Computed values

* bare Si(111), with adatoms and rest atoms (2×2), Ga atom (in C2H6Ga; bonded to 2 C, and to Si of the surface) of reacted GaMe3 (split into C2H6Ga (on Si) and CH3 (on Si)), coverage 0.65 per nm²: PBEsol ΔSCF on r2SCAN+rVV10 geometries (remark: its lab check passed, but had no case like this; the real surface's full reconstruction is left out; its calibration, in a metal, may not carry over; other products may be lower) core-level Ga 2p3/2 binding energy (from the vacuum level of the adsorbate-free surface, calibrated to one measured line) 1121.88 eV
* F-43m ZnSe containing 6.9×10²⁰ cm⁻³ of Cl_Se defects (3.12% of Se sites), periodic neutral impurities, r2SCAN lattice of the undoped host, spin-orbit coupling neglected: TASK on r2SCAN geometries (remark: the same calculation in HSE06 missed its lab check; the sampled k-points may miss some valleys) rise of the absorption edge (undoped host with as many electrons in jellium) 1.122 eV, optical effective mass (undoped host with as many electrons in jellium) 0.409 m_e, unscreened plasma energy (undoped host with as many electrons in jellium) 1.52 eV
* aqueous reaction SiF₂NH(SiH₂NH)₃ (ring cluster model of silicon nitride) + OH⁻ with Si–N cleavage at SiF₂-NH, with 3 extra explicit water molecules and 1 M etchant, via an associative route: r2SCAN-D4/SMD//B3LYP-D4 (remark: this method missed its lab check; in ωB97M-V/SMD it lies below a neighboring minimum, so is no barrier from that side) Gibbs energy of the second transition state relative to the separated reactants (2 H transfers, 25 °C) 12.8 kJ/mol, Gibbs energy of the third transition state relative to the separated reactants (H transfer, 25 °C) -3.5 kJ/mol
* bare (010) face of beta-phase Ga₂O₃, reaction GaCl3(TMEDA)* + 3 H* (on O) → Ga vacancy holding 3 H + GaCl3(TMEDA)(g) (TMEDA = tetramethylethylenediamine) at a top Ga atom (originally bonded to 3 O), 1.37 nm^2 surface supercell: HSE06-D3(BJ)//r2SCAN+rVV10 (remark: not checked against measurements; a state may be metastable; the surface is metastable, as it has a lower form) desorption energy of the etch product 3.66 eV
* gaseous RhBr4, name: rhodium tetrabromide: G0W0@ωB97X-D3(BJ)//ωB97X-D3(BJ) (remark: not checked against measurements) binding energy of occupied level 1 (counted from the highest, with levels of like energy grouped) 9.7 eV, binding energy of occupied level 2 (counted from the highest, with levels of like energy grouped) 10.0 eV, binding energy of occupied level 3 (counted from the highest, with levels of like energy grouped) 10.2 eV, binding energy of occupied level 4 (counted from the highest, with levels of like energy grouped) 10.5 eV, binding energy of occupied level 5 (counted from the highest, with levels of like energy grouped) 10.7 eV, binding energy of occupied level 6 (counted from the highest, with levels of like energy grouped) 10.7 eV
* rock-salt magnesium oxide, nearest-neighbor Li_Mg–Sc_Mg pair, charge 0, atom: Li with 6 O at 2.09 to 2.24 Å, part of the defect: PBEsol ΔSCF on r2SCAN geometries (remark: such values missed their lab check, which had only other elements) core-level Li 1s binding-energy shift (relative to Li on Mg's site at charge -1) 0.44 eV
* ferroelectric orthorhombic (Pca2_1) Hf₀.₅Zr₀.₅O₂(111) sandwiched between short-circuited Pt(111) electrodes, 6 cation planes thick, ordered alloy, fcc Pt strained to fit the film, abrupt single-domain model, polarization counted from cubic fluorite, with W in place of all the outermost cations and 1 O added for each outermost cation at its top interface, at the bottom electrode: RPBE on r2SCAN+rVV10 geometries (remark: the same calculation in r2SCAN+rVV10 missed its lab check; an electrode reconstructed; sensitive to spin; includes any change in the interface's bonding) change in the electron barrier on polarization switching (pointing away from the electrode minus toward it) -0.04 eV
* wurtzite CdSe (P63mc) with Br on 6.25% of the Se sites (1.1×10²¹ cm⁻³), periodic array of neutral dopants, at the undoped r2SCAN+rVV10 lattice, no spin-orbit coupling: DFT-r2SCAN (remark: the same calculation in HSE06 missed its lab check) Fermi level above the valence band edge 2.512 eV, rise of the absorption edge 1.450 eV, optical effective mass of the electrons 0.476 m_e, unscreened plasma energy 1.78 eV
* gas-phase dissociative electron attachment e⁻ + Ti(OMe)4(SMe2) → Ti(OMe)4⁻ + Me2S: B2GP-PLYP-D3(BJ)//ωB97X-D3(BJ) (remark: not checked against measurements) thermochemical threshold energy at 0 K 0.23 eV
* F-43m InP containing 6.1×10²⁰ cm⁻³ of Ga_In defects (3.12% of In sites), ordered neutral dopants, r2SCAN+rVV10 lattice parameters of the pristine host, spin-orbit coupling neglected: DFT-r2SCAN (remark: not checked against measurements) dopant scattering potential for electrons (rms matrix element times cell volume, between states 0.93 Å⁻¹ apart and 0.90 eV from the band edge) 66 eV Å³
* bare (001) surface of monoclinic WO₃, etch step Br2(g) → Br (on 1 O) + Br (on 1 W) (Br2 breaking its Br-Br bond), 1.08 nm^2 surface supercell: HSE06-D3(BJ)//r2SCAN+rVV10 (remark: not checked against measurements) adsorption energy before reaction (negative if bound) -0.62 eV, reaction energy (from the separated reactants to the product) 0.98 eV
* pair of neutral Lu and Ta atoms in vacuum, lowest potential curve found, separated-atom asymptote set to zero: scalar-relativistic Hartree-Fock (remark: not checked against measurements) interaction energy (0.4 Å apart) 9846.0 eV, interaction energy (0.45 Å apart) 6835.4 eV, interaction energy (0.5 Å apart) 4835.0 eV, interaction energy (0.6 Å apart) 2472.4 eV, interaction energy (0.7 Å apart) 1318.3 eV, interaction energy (0.8 Å apart) 744.4 eV
* CHNH* → CH* + NH* on aluminum-terminated D0₂₃-phase ZrAl₃(110): harmonic transition-state theory on r2SCAN+rVV10//rev-vdW-DF2 (remark: the same calculation in rev-vdW-DF2 missed its lab check on barriers) log10 of the forward rate constant in s⁻¹ (200 °C) 6.0, log10 of the forward rate constant in s⁻¹ (300 °C) 7.3, log10 of the forward rate constant in s⁻¹ (400 °C) 8.2, log10 of the backward rate constant in s⁻¹ (300 °C, per site at unit coverages) -4.2
* β-Si₃N₄(0001) with NH₂ and NH coverages of 6.0 and 6.0 nm⁻², band of the Hf-N stretch of NH2 bonded to Hf (the lower in wavenumber of 2 such; one mode per cell) at the reacting site after the step N-HfCl2(NH2)* + NH3 → N-HfCl(NH2)2* + HCl (earlier: HfCl4 binds at N-H and loses Cl as HCl, then NH3 replaces the grafted group's Cl with NH2, releasing HCl), supercell cross-section 1.5 nm²: rev-vdW-DF2 (remark: not checked against measurements; the product may have lower forms; less sure, as it couples to atoms that were held) infrared intensity (per cell, field normal to the surface) 7.5 km/mol
* B-niobium pentoxide, Fᵢ center, under the most favourable growth conditions for the dopant, Δμ_F = -2.84 eV relative to the elemental phase: r2SCAN with HSE06 band edges (remark: a lower state may be missing; not checked against measurements) formation energy with Fermi level at valence band top (charge 0) 3.33 eV, formation energy with Fermi level at valence band top (charge -1) 4.79 eV
* (Mg, Ti)-codoped w-GaN with Mg on 8.33% and Ti on 8.33% of cation sites, (0001) film, -2% biaxial strain, Ga₄₀Mg₄Ti₄N₄₈ SQS cell, homogeneous polarization switching via the h-BN-like structure: DFT-r2SCAN (remark: the same calculation in r2SCAN+rVV10 missed its lab check; real films switch at far lower fields) intrinsic coercive field from the path's steepest slope (forward) 44.1 MV/cm, intrinsic coercive field from the path's steepest slope (backward) 42.1 MV/cm